Simulation summary

With r2SCAN molecular dynamics, we obtain for a primary knock-on nitrogen atom in BN (No. 216) (56.3 eV PKA bonded to 4 B, 184-atom supercell, 0 K, recoil along [0.32 -0.48 1], 26° from the direction to a bonded neighbor, impact parameter 0.6 Å relative to the N atom 4.4 Å ahead, single trajectory) a number of vacant B sites left of 0.00, a number of vacant N sites left of 1, a number of atoms left out of place (interstitial, shifted or on another element's site) of 2, a number of atoms that took a like atom's site of 0.00 and a final distance of the struck atom from its site of 3.0 Å.